CaScHf3N5 [C2/m] by r2SCAN → γ (most stable face and termination) 1.05 J m⁻², electron work function for the energetically most favorable surface orientation and termination 1.38 eV
orthorhombic B6AsP5 [C222, orthorhombic], (111)-oriented surface by r2SCAN (remark: may be polar) → E_surf 2.28 J m⁻²
orthorhombic Fe8AuB8 [Immm, orthorhombic] by r2SCAN → B0 236 GPa
monoclinic Ca2Al2SiO7 [P21, monoclinic] by HSE06 → calculated energy gap 6.12 eV [expt.: Ca2Al2SiO7 (tetragonal, P-421m): optical gap 5.74 eV (powder, host absorption edge, undoped, diffuse reflectance)]